dolomite-type MgSn(BO3)2 | the RPA on a reaction (on r2SCAN's orbitals) | mean discharge potential against lithium with a lower cut-off of 1.5 V from the random-phase approximation (RPA): 2.04 V
MgSn2O5 (space group Cmcm, No. 63) | the RPA on a reaction (on r2SCAN's orbitals, with some energies from r2SCAN) (remark: from its rivals) | mean discharge potential against lithium with a lower cut-off of 1.5 V from the random-phase approximation (RPA): 2.00 V
Bi4Ti3O12 (space group I4/mmm, No. 139) | the RPA on a reaction (on r2SCAN's orbitals, with some energies from r2SCAN) (remark: from its rivals) | mean discharge potential against lithium with a lower cut-off of 1.5 V from the random-phase approximation (RPA): 2.19 V
FeTiO3 (space group Cc, No. 9) | the RPA on a reaction (on r2SCAN's orbitals, with some energies from r2SCAN+U) (remark: from its rivals) | mean discharge potential against lithium with a lower cut-off of 1.5 V from the random-phase approximation (RPA): 2.21 V
Mg2FeO4 (space group Cmmm, No. 65) | the RPA on a reaction (on r2SCAN's orbitals, with some energies from r2SCAN+U) (remark: from its rivals and with the correction of another form of a product) | mean discharge potential against lithium with a lower cut-off of 1.5 V from the random-phase approximation (RPA): 2.32 V